{"compound": "ZrMnRh2", "space_group": "P4/mmm", "system": "neutral Rh vacancy, 32-atom cell", "method": "DFT (PBEsol)", "remark": "not the ground state", "electronic DOS in a window of about ±0.4 eV centered on the Fermi energy [states/eV per atom]": 0.555, "spin polarization near E_F [%]": -15.63, "total spin magnetic moment of the cell [μ_B]": 35.56}
{"compound": "tin ditelluride", "space_group": "P63mc, hexagonal", "system": "S on the Te site (site 1 of 2), 1 out of 16", "method": "rVV10", "remark": "doubtful: it relaxed to a cell whose proportions differ from the given one's by over 8%", "electronic DOS in a window of about ±0.4 eV centered on the Fermi energy [states/eV per atom]": 0.652}
{"compound": "In9Mg2Sr", "space_group": "P4/mmm, tetragonal", "method": "DFT (r2SCAN)", "electronic DOS in a window of about ±0.4 eV centered on the Fermi energy [states/eV per atom]": 0.419}
{"compound": "Sc2V3O8", "space_group": "C2/m", "method": "TM", "electronic DOS in a window of about ±0.4 eV centered on the Fermi energy [states/eV per atom]": 0.293, "spin polarization near E_F [%]": 90.48, "largest atomic spin magnetic moment [μ_B]": 1.592}
{"compound": "KMg3ZnBi3", "space_group": "R3m", "method": "DFT (r2SCAN)", "electronic DOS in a window of about ±0.4 eV centered on the Fermi energy [states/eV per atom]": 0.096}
{"compound": "Cu2RhSc", "space_group": "P4/mmm, tetragonal", "system": "neutral Rh-on-Cu antisite defect, 32 atoms per supercell", "method": "HSE12s", "electronic DOS in a window of about ±0.4 eV centered on the Fermi energy [states/eV per atom]": 0.146}
{"compound": "Ga4Ni3RhY2", "space_group": "C222, orthorhombic", "method": "optPBE-vdW", "electronic DOS in a window of about ±0.4 eV centered on the Fermi energy [states/eV per atom]": 0.623}
{"compound": "Ru5Si3", "space_group": "Pbam, orthorhombic", "method": "DFT (r2SCAN)", "electronic DOS in a window of about ±0.4 eV centered on the Fermi energy [states/eV per atom]": 0.732}
{"compound": "AlMoPd6", "space_group": "P4/mmm, tetragonal", "system": "neutral Pd vacancy (next to 4 Al and 8 Pd), 32 atoms per supercell", "method": "DFT (PBEsol)", "electronic DOS in a window of about ±0.4 eV centered on the Fermi energy [states/eV per atom]": 0.715, "spin polarization near E_F [%]": 11.20, "total spin magnetic moment of the cell [μ_B]": 2.11, "largest atomic spin magnetic moment [μ_B]": 0.387}
{"compound": "D022 TaPd3", "space_group": "I4/mmm", "method": "vdW-DF3-opt2", "electronic DOS in a window of about ±0.4 eV centered on the Fermi energy [states/eV per atom]": 0.404}
{"compound": "C5Nb2Ti3", "space_group": "R-3m, rhombohedral", "system": "neutral C vacancy (site 2 of 3), 40 atoms per supercell", "method": "DFT (PBEsol)", "electronic DOS in a window of about ±0.4 eV centered on the Fermi energy [states/eV per atom]": 0.297}
{"compound": "Ca3Ru4Ge4", "space_group": "I-43m", "system": "Zn substituting for Ge, 1 in 12", "method": "DFT (r2SCAN)", "electronic DOS in a window of about ±0.4 eV centered on the Fermi energy [states/eV per atom]": 0.521}